* Ag1 Co4 [No. 5]: DFT-PBEsol net magnetization 1.29 Bohr magnetons per atom
* tetragonal PbTiO3 [P4mm]: DFT (LDA) (remark: doubtful: it includes the strain energy of another functional's geometry) ΔE relative to Pm-3m -10.36 meV/atom